Computed values

HSE06-D3//r2SCAN+rVV10 run on Si(NCO)4 adsorbed on hydroxylated α-Al2O3(0001) with 15.3 × 10¹⁴ bridging OH per cm², adsorbed as the whole molecule, 0.73 per square nanometre (remark: not checked against measurements) finished: adsorption energy, negative when adsorption is favourable = -1.04 eV
rev-vdW-DF2//r2SCAN+rVV10 run on (benzene)(1,3-cyclohexadiene)ruthenium adsorbed on Si(100)-(2×1), with one Cl on each dimer atom, adsorbed as the whole molecule, 0.85 per square nanometre (remark: not checked against measurements; the gap nearly closes, so it's sensitive to the cell and method) finished: adsorption energy, negative when adsorption is favourable = -0.52 eV